r2SCAN+rVV10 predicts that triclinic C8H12ClN3O [P-1] has a distance to the next valence band of 0.21 eV.
r2SCAN+rVV10 predicts that C13H11NO3S [P-1] has a distance to the next valence band of 0.05 eV.